Mo$_2$Ge$_3$Te [Cm]
functional: hybrid DFT (HSE06)
average volume per atom: 17.7 Å³/atom